NaLiNpS3 (space group P2_1/m) was studied in r2SCAN, where its me* along b equals 4.5 mₑ.
Within r²SCAN + spin-orbit coupling, C2H7N7O3 (space group Fdd2) is found to have a spin splitting of the valence band of 1 meV and a CB spin splitting of 0.00 meV.
Within r2SCAN, MoRh6Ir2 (space group C2/m) is found to have a lightness (L*) of 90, a CIELAB a* of 0.00, a color parameter b* of 2 and a C*ab of 2.
Within r²SCAN+U, K2InUBr6 (space group C2/m) is found to have a 300 K effective density of valence-band states NV of 9.4e+20 cm⁻³, an E(VB) − E(VB−1) in the spin channel of the valence-band maximum of 0.00 eV and an absolute energy difference between the majority- and minority-spin VBMs of 1.21 eV.